Relaxed structures from a DFT study of Te on Sb's site at the Sb core of the 90° Shockley partial in AlSb (F-43m)

They can include metastable forms and reference structures, such as a clean host or a free molecule. Learned potentials proposed many of the starting structures, and made any amorphous part.

The defect in the dipole's cell (Al288Sb287Te, net moment 1 μB), relaxed in r2SCAN:
576
Lattice="21.3824 -21.4636 0.0156 23.9224 21.4636 -0.0279 0 0 17.4789" pbc="T T T"
Sb 22.25 -18.338 0.013
Al 24.746 -17.429 0.017
Sb 24.636 -14.753 0.012
Sb 17.07 -14.748 0.011
Al 19.597 -13.853 0.014
Al 27.122 -13.811 0.007
Sb 11.952 -11.196 0.02
Sb 19.561 -11.172 0.012
Sb 27.093 -11.148 0.006
Al 22.087 -10.282 0.011
Sb 22.12 -7.605 0.013
Sb 29.625 -7.606 0.007
Al 9.374 -6.68 0.017
Al 17.088 -6.702 0.005
Al 24.642 -6.705 0.011
Al 32.135 -6.734 0.015
Sb 32.195 -4.055 0.029
Sb 9.281 -3.996 0.02
Sb 17.216 -4.022 0.003
Sb 24.755 -4.029 0.016
Al 4.181 -3.126 0.013
Al 19.782 -3.135 0.008
Al 27.275 -3.123 0.014
Sb 20.144 -0.472 0.005
Sb 27.592 -0.455 -0.006
Al 1.256 0.457 0.026
Al 22.671 0.46 -0.002
Sb 23.018 3.123 0.006
Sb 38.593 3.085 0.014
Sb 15.626 3.264 -0.001
Al 33.289 3.89 0.049
Al 25.557 4.035 0.009
Al 41.111 4.037 -0.008
Al 18.125 4.08 0.005
Sb 33.316 6.61 0.019
Sb 18.201 6.733 0.007
Sb 25.684 6.711 0.005
Al 20.703 7.616 0.002
Al 28.223 7.595 0.01
Al 35.859 7.551 -0.007
Sb 20.727 10.282 0.002
Sb 28.266 10.277 0.002
Al 15.722 11.126 0.02
Al 23.231 11.185 -0.004
Al 30.801 11.166 0.01
Sb 23.193 13.86 -0.011
Sb 30.774 13.855 -0.005
Al 18.192 14.675 -0.013
Al 25.703 14.755 -0.011
Sb 25.591 17.432 -0.021
Al 20.561 18.308 -0.016
Sb 3.809 -0.455 0.088
Al 8.658 0.449 0.074
Sb 15.699 13.782 0.053
Al 34.728 -3.279 0.166
Al 15.096 0.675 0.307
Sb 35.225 -0.668 0.641
Al 12.72 0.669 1.428
Sb 37.862 -0.662 1.92
Sb 13.317 -3.901 2.029
Al 13.258 -6.611 2.122
Sb 31.281 -0.495 2.12
Sb 11.935 3.176 2.067
Al 7.063 4.086 2.145
Al 9.474 7.641 2.127
Sb 18.494 -18.324 2.194
Al 21.004 -17.42 2.2
Sb 20.873 -14.747 2.196
Sb 28.364 -14.718 2.175
Al 15.748 -13.898 2.196
Al 23.384 -13.853 2.195
Sb 15.746 -11.193 2.19
Sb 23.343 -11.179 2.192
Sb 30.829 -11.172 2.172
Al 18.286 -10.287 2.199
Al 25.851 -10.274 2.194
Al 33.347 -10.346 2.181
Al 10.693 -10.249 2.207
Sb 33.336 -7.699 2.182
Sb 18.327 -7.597 2.206
Sb 25.878 -7.603 2.193
Sb 10.707 -7.532 2.199
Al 20.87 -6.71 2.201
Al 28.391 -6.719 2.189
Sb 5.497 -4.002 2.206
Sb 20.996 -4.029 2.21
Sb 28.482 -4.044 2.19
Al 38.261 -3.298 2.173
Al 30.993 -3.17 2.208
Al 8.021 -3.054 2.243
Al 15.959 -3.08 2.168
Al 23.537 -3.119 2.201
Sb 23.846 -0.448 2.204
Al 19.021 0.448 2.221
Al 26.386 0.478 2.179
Al 42.842 0.478 2.169
Sb 4.607 3.118 2.186
Sb 19.29 3.116 2.192
Sb 26.813 3.133 2.192
Al 37.178 3.884 2.184
Al 21.801 4.028 2.196
Al 29.401 3.991 2.191
Al 14.382 4.156 2.159
Sb 37.127 6.605 2.175
Sb 21.924 6.701 2.19
Sb 29.498 6.681 2.189
Sb 14.448 6.797 2.188
Al 32.059 7.544 2.213
Al 16.965 7.606 2.192
Al 24.439 7.612 2.19
Sb 16.976 10.26 2.2
Sb 24.483 10.29 2.185
Sb 32.09 10.257 2.192
Al 19.474 11.158 2.189
Al 27.005 11.188 2.185
Sb 19.437 13.823 2.184
Sb 26.982 13.87 2.178
Al 21.929 14.736 2.178
Al 29.507 14.777 2.182
Sb 21.817 17.408 2.167
Al 24.303 18.323 2.166
Sb 23.976 20.998 2.18
Al 35.838 -6.86 2.279
Sb 16.518 -0.453 2.264
Al 5.107 0.464 2.254
Sb 34.524 3.018 2.294
Sb 35.799 -4.214 2.382
Sb 7.709 -0.378 2.414
Al 33.762 0.433 2.572
Sb 12.768 -0.41 3.964
Al 38.922 0.446 4.207
Sb 14.504 -7.528 4.343
Al 12.153 -3.015 4.27
Sb 41.513 -0.463 4.269
Al 30.092 0.448 4.291
Sb 15.551 3.122 4.323
Sb 38.564 3.106 4.348
Al 41.105 4.023 4.341
Al 10.736 4.129 4.279
Sb 10.719 6.781 4.301
Al 20.553 18.332 4.338
Sb 22.258 -18.335 4.386
Al 24.753 -17.428 4.386
Sb 17.066 -14.761 4.375
Sb 24.628 -14.759 4.38
Al 19.594 -13.863 4.379
Al 27.125 -13.86 4.375
Sb 11.958 -11.194 4.386
Sb 19.563 -11.183 4.378
Sb 27.076 -11.196 4.376
Al 22.089 -10.29 4.378
Al 29.579 -10.323 4.363
Al 14.484 -10.241 4.366
Sb 29.572 -7.671 4.372
Sb 22.127 -7.612 4.378
Al 32.093 -6.89 4.372
Al 17.067 -6.667 4.389
Al 24.647 -6.705 4.377
Al 9.452 -6.56 4.389
Sb 32.081 -4.257 4.364
Sb 39.488 -4.101 4.386
Sb 17.16 -3.976 4.401
Sb 24.769 -4.03 4.377
Sb 9.48 -3.825 4.393
Al 4.155 -3.139 4.382
Al 19.75 -3.115 4.393
Al 27.29 -3.126 4.374
Sb 3.8 -0.465 4.384
Sb 27.575 -0.454 4.361
Al 15.269 0.441 4.428
Al 1.272 0.464 4.371
Al 22.666 0.46 4.418
Sb 23.028 3.125 4.381
Sb 30.657 3.086 4.398
Sb 8.242 3.256 4.36
Al 18.058 4.008 4.371
Al 25.567 4.04 4.377
Sb 33.318 6.632 4.427
Sb 18.171 6.678 4.373
Sb 25.697 6.719 4.373
Al 20.677 7.583 4.374
Al 28.237 7.609 4.37
Al 35.869 7.555 4.369
Al 13.214 7.652 4.369
Sb 13.206 10.297 4.372
Sb 20.715 10.253 4.37
Sb 28.291 10.3 4.366
Al 15.731 11.105 4.392
Al 23.219 11.168 4.371
Al 30.828 11.213 4.367
Sb 15.718 13.749 4.422
Sb 23.185 13.843 4.363
Sb 30.839 13.921 4.359
Al 18.189 14.694 4.374
Al 25.693 14.742 4.362
Sb 25.573 17.417 4.353
Sb 20.113 -0.451 4.465
Al 33.288 3.924 4.481
Al 34.512 -3.315 4.555
Al 8.815 0.669 4.681
Sb 33.995 -0.692 5.053
Al 11.185 0.663 5.804
Sb 31.372 -0.667 6.343
Sb 37.928 -0.511 6.438
Sb 11.912 3.173 6.446
Sb 15.769 -11.158 6.548
Sb 30.831 -11.177 6.548
Al 13.256 -6.61 6.549
Sb 13.31 -3.898 6.541
Al 30.958 -3.297 6.543
Al 38.221 -3.191 6.546
Al 42.77 0.455 6.476
Al 14.403 4.054 6.517
Sb 14.431 6.719 6.539
Al 9.48 7.631 6.503
Sb 19.443 13.803 6.547
Sb 26.973 13.85 6.545
Al 21.925 14.746 6.542
Al 29.496 14.749 6.541
Sb 21.81 17.424 6.528
Al 24.299 18.336 6.533
Sb 23.958 21.012 6.514
Sb 18.462 -18.338 6.559
Al 20.98 -17.436 6.567
Sb 20.859 -14.759 6.568
Sb 28.363 -14.713 6.575
Al 23.373 -13.866 6.567
Al 15.795 -13.849 6.562
Sb 23.331 -11.191 6.566
Al 18.307 -10.274 6.562
Al 25.84 -10.29 6.559
Al 33.341 -10.324 6.576
Al 10.696 -10.248 6.571
Sb 33.332 -7.677 6.583
Sb 18.347 -7.593 6.558
Sb 25.861 -7.621 6.564
Sb 10.707 -7.533 6.57
Al 35.844 -6.857 6.612
Al 28.375 -6.755 6.561
Al 20.887 -6.707 6.563
Sb 28.442 -4.09 6.563
Sb 5.474 -4.035 6.557
Sb 21.019 -4.031 6.561
Al 7.989 -3.082 6.561
Al 23.563 -3.12 6.567
Al 15.921 -3.047 6.609
Sb 23.915 -0.455 6.578
Al 4.914 0.462 6.601
Al 18.823 0.453 6.639
Al 26.442 0.48 6.566
Sb 4.603 3.132 6.56
Sb 19.265 3.108 6.563
Sb 26.811 3.141 6.564
Al 21.79 4.016 6.562
Al 29.378 4.024 6.56
Al 37.277 4.004 6.57
Al 7.07 4.093 6.574
Sb 21.918 6.693 6.56
Sb 29.49 6.706 6.561
Sb 37.191 6.693 6.551
Al 16.945 7.572 6.557
Al 24.437 7.6 6.559
Al 32.041 7.594 6.582
Sb 16.972 10.227 6.568
Sb 24.48 10.278 6.555
Sb 32.083 10.291 6.56
Al 19.469 11.138 6.553
Al 27.005 11.168 6.553
Sb 35.809 -4.21 6.664
Sb 7.409 -0.453 6.663
Sb 34.737 3.08 6.658
Sb 16.211 -0.373 6.779
Al 35.479 0.484 6.902
Sb 11.152 -0.438 8.325
Al 11.803 -3.045 8.632
Al 39.115 0.412 8.628
Al 10.746 4.113 8.642
Al 27.119 -13.814 8.747
Sb 27.089 -11.152 8.746
Al 14.497 -10.269 8.738
Al 29.6 -10.279 8.732
Sb 14.539 -7.573 8.712
Sb 29.62 -7.614 8.747
Al 17.094 -6.697 8.747
Sb 39.478 -4.12 8.711
Sb 17.222 -4.018 8.744
Sb 27.755 -0.453 8.683
Sb 41.645 -0.47 8.696
Al 30.353 0.449 8.673
Sb 8.302 3.13 8.73
Sb 23.025 3.123 8.749
Sb 30.697 3.109 8.715
Sb 38.581 3.07 8.742
Sb 15.623 3.266 8.74
Al 41.101 4.025 8.73
Al 18.122 4.083 8.747
Sb 18.198 6.735 8.749
Sb 25.689 6.709 8.748
Sb 10.71 6.764 8.687
Al 13.215 7.617 8.725
Al 20.7 7.619 8.744
Al 35.873 7.569 8.738
Sb 13.207 10.268 8.737
Sb 20.725 10.284 8.744
Sb 28.269 10.271 8.745
Al 15.726 11.098 8.75
Al 23.23 11.188 8.737
Sb 23.191 13.863 8.73
Sb 30.775 13.855 8.737
Al 18.185 14.682 8.721
Al 25.702 14.756 8.729
Sb 25.588 17.433 8.719
Al 20.549 18.315 8.715
Sb 22.247 -18.339 8.754
Al 24.743 -17.431 8.758
Sb 17.067 -14.755 8.752
Sb 24.632 -14.755 8.752
Al 19.594 -13.856 8.755
Sb 11.959 -11.182 8.76
Sb 19.562 -11.173 8.753
Al 22.089 -10.281 8.752
Sb 22.128 -7.601 8.754
Al 32.133 -6.752 8.766
Al 9.375 -6.68 8.758
Al 24.652 -6.7 8.753
Sb 32.189 -4.083 8.762
Sb 9.282 -3.996 8.762
Sb 24.783 -4.02 8.755
Al 4.179 -3.126 8.752
Al 19.79 -3.13 8.752
Al 27.314 -3.114 8.751
Sb 3.801 -0.456 8.825
Sb 20.16 -0.468 8.752
Al 8.66 0.45 8.817
Al 1.243 0.455 8.76
Al 22.695 0.457 8.75
Al 25.566 4.033 8.751
Al 33.305 3.955 8.791
Sb 33.324 6.656 8.753
Al 28.23 7.587 8.755
Al 30.801 11.167 8.753
Sb 15.709 13.745 8.769
Al 34.715 -3.29 8.893
Al 15.092 0.677 9.047
Sb 35.21 -0.674 9.289
Al 12.717 0.67 10.174
Sb 37.839 -0.659 10.707
Sb 13.318 -3.901 10.769
Sb 11.933 3.178 10.809
Sb 18.483 -18.33 10.934
Al 20.994 -17.423 10.939
Sb 20.871 -14.749 10.937
Sb 28.363 -14.717 10.916
Al 15.75 -13.898 10.937
Al 23.382 -13.852 10.935
Sb 15.75 -11.192 10.931
Sb 23.346 -11.177 10.933
Sb 30.824 -11.17 10.916
Al 18.289 -10.285 10.94
Al 25.855 -10.27 10.935
Al 33.336 -10.332 10.936
Sb 33.323 -7.684 10.95
Sb 18.333 -7.594 10.947
Sb 25.888 -7.598 10.935
Sb 10.708 -7.532 10.94
Al 20.878 -6.706 10.941
Al 28.402 -6.708 10.931
Al 13.259 -6.611 10.863
Sb 5.495 -4.002 10.946
Sb 21.013 -4.024 10.949
Sb 28.511 -4.033 10.935
Al 38.244 -3.296 10.913
Al 15.959 -3.079 10.906
Al 23.56 -3.114 10.938
Sb 31.355 -0.491 10.94
Sb 23.926 -0.448 10.932
Al 26.501 0.459 10.891
Al 42.807 0.467 10.896
Sb 4.606 3.118 10.925
Sb 19.289 3.121 10.933
Sb 26.837 3.124 10.925
Al 37.175 3.878 10.922
Al 21.802 4.03 10.933
Al 29.425 3.973 10.938
Al 7.061 4.088 10.886
Al 14.38 4.158 10.9
Sb 37.134 6.603 10.915
Sb 21.924 6.704 10.929
Sb 29.51 6.668 10.933
Sb 14.448 6.798 10.93
Al 9.471 7.643 10.869
Al 16.964 7.609 10.935
Al 24.439 7.613 10.93
Sb 16.974 10.262 10.944
Sb 24.483 10.291 10.924
Sb 32.091 10.259 10.936
Al 19.469 11.165 10.927
Al 27.006 11.188 10.925
Sb 19.429 13.832 10.922
Sb 26.981 13.87 10.918
Al 21.922 14.743 10.915
Al 29.506 14.777 10.923
Sb 21.805 17.414 10.902
Al 24.292 18.326 10.901
Sb 23.951 21 10.906
Al 10.695 -10.248 10.951
Al 35.846 -6.91 10.985
Al 31.029 -3.158 10.952
Al 8.02 -3.054 10.983
Sb 16.517 -0.452 11.002
Al 5.103 0.464 10.991
Al 19.02 0.452 10.957
Sb 34.527 3.047 11.002
Al 32.066 7.548 10.962
Sb 35.817 -4.291 11.062
Sb 7.706 -0.378 11.154
Al 33.838 0.448 11.239
Sb 12.768 -0.411 12.705
Al 12.152 -3.017 13.01
Sb 41.532 -0.457 13.033
Al 38.92 0.41 12.975
Al 10.736 4.131 13.02
Sb 10.72 6.784 13.041
Sb 22.256 -18.333 13.123
Al 24.753 -17.423 13.125
Sb 17.062 -14.771 13.116
Sb 24.634 -14.751 13.12
Al 19.59 -13.867 13.119
Al 27.131 -13.845 13.115
Sb 11.959 -11.201 13.127
Sb 19.564 -11.185 13.118
Sb 27.09 -11.176 13.117
Al 22.09 -10.289 13.118
Al 29.594 -10.287 13.105
Al 14.484 -10.244 13.106
Sb 22.133 -7.61 13.119
Sb 29.605 -7.626 13.117
Sb 14.505 -7.53 13.082
Al 32.113 -6.771 13.134
Al 17.067 -6.667 13.127
Al 24.654 -6.701 13.118
Al 9.451 -6.561 13.129
Sb 32.158 -4.112 13.146
Sb 39.482 -4.091 13.128
Sb 17.163 -3.976 13.138
Sb 24.783 -4.026 13.119
Sb 9.479 -3.825 13.133
Al 4.15 -3.137 13.119
Al 19.753 -3.113 13.125
Al 27.309 -3.123 13.118
Sb 3.791 -0.464 13.117
Sb 27.634 -0.456 13.122
Al 30.167 0.427 13.14
Al 1.261 0.463 13.098
Al 22.685 0.457 13.129
Sb 15.552 3.121 13.062
Sb 23.033 3.123 13.113
Sb 38.548 3.079 13.091
Sb 8.242 3.258 13.1
Al 18.056 4.013 13.111
Al 25.574 4.032 13.106
Al 41.084 4.008 13.083
Sb 18.169 6.684 13.117
Sb 25.7 6.713 13.107
Al 35.872 7.544 13.111
Al 20.676 7.587 13.112
Al 28.241 7.605 13.106
Al 13.214 7.656 13.11
Sb 13.208 10.302 13.114
Sb 20.712 10.257 13.107
Sb 28.291 10.298 13.104
Al 15.731 11.116 13.137
Al 23.216 11.171 13.108
Al 30.829 11.21 13.111
Sb 23.179 13.846 13.1
Sb 30.839 13.919 13.101
Al 18.184 14.707 13.114
Al 25.688 14.744 13.099
Sb 25.567 17.419 13.088
Al 20.55 18.341 13.08
Al 34.65 -3.244 13.218
Sb 35.068 -0.672 13.227
Sb 20.126 -0.45 13.189
Al 15.268 0.44 13.166
Sb 30.673 3.075 13.162
Al 33.307 3.902 13.223
Sb 33.323 6.617 13.169
Sb 15.714 13.759 13.164
Al 8.814 0.67 13.421
Al 11.184 0.663 14.542
Al 42.801 0.457 15.218
Sb 11.913 3.173 15.185
Al 9.482 7.639 15.241
Sb 18.462 -18.338 15.3
Al 20.98 -17.433 15.306
Sb 20.863 -14.756 15.307
Sb 28.366 -14.708 15.314
Al 15.785 -13.862 15.3
Al 23.377 -13.86 15.306
Sb 15.764 -11.168 15.286
Sb 23.339 -11.183 15.306
Sb 30.836 -11.166 15.286
Al 10.694 -10.254 15.31
Al 18.302 -10.28 15.3
Al 25.848 -10.275 15.298
Al 33.342 -10.304 15.311
Sb 33.342 -7.652 15.318
Sb 18.342 -7.597 15.295
Sb 25.877 -7.603 15.305
Sb 10.706 -7.538 15.309
Al 20.883 -6.71 15.3
Al 28.393 -6.722 15.304
Al 13.254 -6.612 15.287
Sb 28.472 -4.05 15.317
Sb 5.471 -4.034 15.294
Sb 21.012 -4.034 15.296
Sb 13.309 -3.9 15.279
Al 30.973 -3.177 15.318
Al 38.243 -3.171 15.304
Al 7.986 -3.08 15.299
Al 23.555 -3.123 15.299
Al 15.921 -3.048 15.345
Sb 23.894 -0.457 15.305
Te 31.45 -0.539 15.303
Sb 38.01 -0.491 15.279
Al 4.909 0.463 15.336
Al 26.413 0.481 15.289
Sb 4.603 3.134 15.297
Sb 19.266 3.107 15.298
Sb 26.805 3.14 15.302
Al 21.791 4.014 15.294
Al 29.372 4.027 15.305
Al 37.257 3.968 15.31
Al 7.07 4.096 15.312
Al 14.405 4.052 15.256
Sb 14.435 6.716 15.276
Sb 21.918 6.692 15.295
Sb 29.489 6.707 15.301
Sb 37.183 6.665 15.294
Al 16.943 7.582 15.301
Al 24.437 7.598 15.292
Al 32.046 7.575 15.325
Sb 16.968 10.241 15.318
Sb 24.479 10.277 15.29
Sb 32.084 10.278 15.302
Al 19.469 11.141 15.292
Al 27.002 11.17 15.288
Sb 19.44 13.805 15.284
Sb 26.971 13.852 15.281
Al 21.923 14.746 15.283
Al 29.494 14.75 15.279
Sb 21.809 17.423 15.267
Al 24.299 18.335 15.274
Sb 23.98 21.014 15.26
Al 35.852 -6.822 15.36
Sb 35.821 -4.178 15.402
Sb 7.404 -0.453 15.399
Al 18.825 0.452 15.365
Sb 34.722 3.01 15.4
Sb 16.213 -0.375 15.514
Al 35.458 0.394 15.582
Sb 11.15 -0.438 17.062
Al 11.802 -3.045 17.37
Al 30.123 0.433 17.407
Al 39.219 0.455 17.401
Al 10.746 4.114 17.38
Sb 10.713 6.765 17.422
Al 14.49 -10.278 17.476
Al 29.605 -10.273 17.47
Sb 14.534 -7.58 17.45
Sb 39.491 -4.131 17.457
Sb 41.713 -0.473 17.454
Sb 8.303 3.131 17.467
Sb 30.653 3.077 17.462
Al 13.219 7.615 17.458
Sb 13.214 10.266 17.462
